First-principles data

PBEsol on r2SCAN+rVV10 geometries gives an M-phase (P21/c) ZrO2 (001) film with 6 layers of metal ions and vacuum on both sides (2 HCl adsorbed on each surface per 27 Å² cell) (remark: not checked against measurements) a surface energy (mean of both faces, relative to the crystal and free HCl at 0 K) of -0.2 J/m2, an energy relative to the bulk monoclinic (P21/c) phase and free HCl at 0 K of -47.5 meV per cation and an energy change from the bare film (per HCl taken up, negative if favorable) of -1.438 eV.

r2SCAN on r2SCAN+rVV10 geometries predicts that a slab model of the antipolar orthorhombic Pbca HfO2 (211) surface (free-standing, 5 cation layers) (indices based on a 10.0 × 5.2 × 5.0 Å unit cell, +1.5% in-plane biaxial strain, no adsorbates) (remark: not checked against measurements) has a surface energy (mean of both faces, relative to the equally strained crystal) of 1.4 J/m2, an energy relative to the bulk monoclinic (P21/c) phase without strain of 473.9 meV per cation, an energy of the equally strained crystal that it was cut from relative to the bulk monoclinic (P21/c) phase without strain of 57.6 meV per cation and a magnitude of the difference between its faces' vacuum levels of 0.00 eV.